Q: What does N12 give for Zr2PdGe in P4/mmm?
A: The ΔHf is -0.63 eV/atom.

Q: What does DFT-PBEsol give for InAl₃As₃N in Pm?
A: The ΔHf is -0.35 eV/atom.

Task: estimate the DFT-r2SCAN result for BiGaO₃ in Cm.
Answer: ΔHf -1.67 eV/atom

Task: estimate the DFT-PBEsol result for MgZn3Te4 in R3m.
Answer: ΔHf -0.49 eV/atom

Task: estimate the GAM result for Mo₂RhCu in Pmmm.
Answer: ΔHf 0.12 eV/atom

Q: What does PBEsol+D3(BJ) give for InGa3P4 in R3m (remark: doubtful: it includes the strain energy of another functional's geometry)?
A: The ΔHf is -0.28 eV/atom.

Q: What does DFT-r2SCAN give for Y3RuAu2 in P4/mmm?
A: The ΔHf is -0.77 eV/atom.

Q: What does MACE-MPA-0 (machine-learned potential) give for Sr2AgO4 in I4/mmm?
A: The ΔHf is -1.72 eV/atom.

Q: What does PET-OMAD-S (machine-learned potential) give for Mg4Cu4SnSb3 in P-43m?
A: The ΔHf is -0.27 eV/atom.

Q: What does SCAN+rVV10 give for BaSrPtO3 in C2/m (remark: doubtful: it includes the strain energy of another functional's geometry)?
A: The ΔHf is -2.33 eV/atom.

Task: estimate the r2SCAN+D3(BJ) result for HfPt₃S₆Se₂ in P3m1.
Answer: ΔHf -0.83 eV/atom

Task: estimate the DFT-PBEsol result for Ag₂AlGaO₄ in P-6m2 ((2+2) SL).
Answer: ΔHf -1.69 eV/atom

Task: estimate the r2SCAN+D3(BJ) result for HfZr₃S₃Se₅ in P3m1.
Answer: ΔHf -1.69 eV/atom

Q: What does LAK give for LuNbSe₄ in C2/c (remark: doubtful: it includes the strain energy of another functional's geometry)?
A: The ΔHf is -1.14 eV/atom.

Task: estimate the DFT-r2SCAN result for Au₂MgSiTe₄ in I-4.
Answer: ΔHf -0.27 eV/atom

Q: What does DFT (LDA) give for RbLiZrF₆ in P312?
A: The ΔHf is -3.61 eV/atom.

Q: What does optB88-vdW give for RbAuF4 in Immm (remark: doubtful: it includes the strain energy of another functional's geometry)?
A: The ΔHf is -1.91 eV/atom.

Task: estimate the DFT-r2SCAN result for ScInW₂N₆ in Pm.
Answer: ΔHf -0.66 eV/atom

Q: What does DFT (LDA) give for NbSb₄ in C2/c (remark: doubtful: it includes the strain energy of another functional's geometry)?
A: The ΔHf is 0.05 eV/atom.

Q: What does DFT-HSE06 give for MgHf₃N₄ in Pm-3m?
A: The ΔHf is -1.68 eV/atom.

Task: estimate the PET-MAD-S 1.6 (machine-learned potential) result for CuSiP₂ in I-42d.
Answer: ΔHf -0.18 eV/atom

Task: estimate the DFT-r2SCAN result for Al2B4As5P in Cm.
Answer: ΔHf -0.09 eV/atom

Q: What does PET-MAD-S 1.6 (machine-learned potential) give for Ga₃AlSb₄ in Pmm2?
A: The ΔHf is -0.24 eV/atom.

Q: What does DFT-HSE06 give for HfTi₃Ga₂N₂ in P3m1 (remark: doubtful: it includes the strain energy of another functional's geometry)?
A: The ΔHf is -1.24 eV/atom.